{"compound": "Li3(OH)2I", "space_group": "Pmmn", "method": "r2SCAN+D4, averaged at 300 K", "mean hole mass [mₑ]": 0.83}
{"compound": "SbSeCl", "space_group": "#62", "method": "r2SCAN, averaged at 300 K", "mean hole mass [mₑ]": 0.99}
{"compound": "Rb2Hg3Se4", "space_group": "#8", "method": "r2SCAN+rVV10, averaged at 300 K", "mean hole mass [mₑ]": 1.15}
{"compound": "Al4CO4", "space_group": "#8", "method": "r2SCAN, averaged at 300 K", "mean hole mass [mₑ]": 5.43}
{"compound": "Cd3ZnGe4O12", "space_group": "#88", "method": "r2SCAN, averaged at 300 K", "mean hole mass [mₑ]": 37.09}
{"compound": "AgCuI2", "space_group": "#115", "method": "r2SCAN+D4, averaged at 300 K", "mean hole mass [mₑ]": 2.01}
{"compound": "In2Te5(I)", "space_group": "Cc", "method": "r2SCAN+rVV10, averaged at 300 K", "mean hole mass [mₑ]": 0.50}
{"compound": "MoSeS", "space_group": "#187", "method": "a calculation of effective masses (r2SCAN on HSE06+D3's structure, without spin-orbit coupling)", "mean hole mass [mₑ]": 1.19, "density-of-states mass of the electrons [mₑ]": 1.92, "electron mass in the lightest direction [mₑ]": 0.43, "electrons' distance to the next band at their edge [eV]": 1.00, "density-of-states mass of the holes [mₑ]": 2.68, "hole mass in the lightest direction [mₑ]": 0.82}
{"compound": "TeO3", "space_group": "#167", "method": "r2SCAN, averaged at 300 K", "mean hole mass [mₑ]": 3.607}
{"compound": "Sr2MgTeO6", "space_group": "I4/m", "method": "a calculation of effective masses (r2SCAN on HSE06's structure, without spin-orbit coupling)", "mean hole mass [mₑ]": 1.92, "density-of-states mass of the electrons [mₑ]": 0.44, "electron mass in the lightest direction [mₑ]": 0.42, "electron mass in the heaviest direction [mₑ]": 0.47, "electrons' distance to the next band at their edge [eV]": 2.52, "density-of-states mass of the holes [mₑ]": 7.27}
{"compound": "TiOI2", "space_group": "#44", "method": "r2SCAN, averaged at 300 K", "mean hole mass [mₑ]": 0.74}
{"compound": "Y2CI2", "space_group": "#166", "method": "r2SCAN+rVV10, averaged at 300 K", "mean hole mass [mₑ]": 0.74}